Crystal	Symmetry	Case	Theory	Remark	Result
CdZn$_2$O$_3$	Cm	uniaxial [100] strain of +2.25%	PBE+D3	-	strain energy 1.741 meV atom⁻¹; uniaxial stress σ (positive in tension) 1.820 GPa
NbTi$_3$O$_8$	Immm	(001) in-plane biaxial strain of -1%	GFN1-xTB (tight binding)	-	strain energy 1.894 meV atom⁻¹; direction-averaged in-plane stress σ$_{ip}$ (positive for tension) -3.514 GPa
NiSi	Pmmn	uniaxial [100] strain of -1.5%	PET-OMat-S (machine-learned potential)	-	strain energy 0.784 meV atom⁻¹; uniaxial stress σ (positive in tension) -1.504 GPa
Zr2TaNbS4Se4	-	sheet, +0.75% biaxial strain in its plane	PET-OMat-S (machine-learned potential)	-	strain energy 1.137 meV atom⁻¹; average in-plane stress (tensile positive) 0.640 N/m
ordered Cd$_{0.6}$Zn$_{0.4}$Se	R3m	(11$\bar{2}$0) in-plane biaxial strain of +1%	SevenNet-0 (machine-learned potential)	-	strain energy 1.298 meV atom⁻¹; direction-averaged in-plane stress σ$_{ip}$ (positive for tension) 0.755 GPa
rock-salt TiN	Fm-3m	+1% uniaxial strain along [111]	PET-OMAD-S (machine-learned potential)	-	strain energy 1.025 meV atom⁻¹; uniaxial stress σ (positive in tension) 3.530 GPa
MgHg$_2$SeTe$_2$	P3m1	[0001]–[11$\bar{2}$0] shear strain: +0.75%	LDA	doubtful: the cell may not be fully relaxed	strain energy 0.067 meV atom⁻¹
TlGaTe$_2$	-	2D sheet, ε$_{yy}$ = +1.5%, other strain components zero, y in-plane and ⊥ shortest lattice vector	PBEsol	-	strain energy 1.113 meV atom⁻¹; σ$_{2D}$ (uniaxial, tensile positive) 0.682 N/m
LaPrCl$_6$	P$\bar{6}$	(0001) in-plane biaxial strain of +1.6%	PET-OMat-S (machine-learned potential)	-	strain energy 1.753 meV atom⁻¹; direction-averaged in-plane stress σ$_{ip}$ (positive for tension) 0.558 GPa
InGaAsBi	Pmm2	-1.2% biaxial strain in the (100) plane	PBE	-	strain energy 2.144 meV atom⁻¹; direction-averaged in-plane stress σ$_{ip}$ (positive for tension) -0.949 GPa
BeGa$_2$O$_4$	P2$_1$/m	(001) in-plane biaxial strain of +3.6%	PET-OMat-S+D3(BJ) (machine-learned potential)	-	strain energy 18.00 meV atom⁻¹; direction-averaged in-plane stress σ$_{ip}$ (positive for tension) 6.830 GPa
B1 LiCl	-	+2.4% (110) biaxial strain, out-of-plane dimension fixed	PET-OMAD-S (machine-learned potential)	-	strain energy 4.498 meV atom⁻¹; direction-averaged in-plane stress σ$_{ip}$ (positive for tension) 1.772 GPa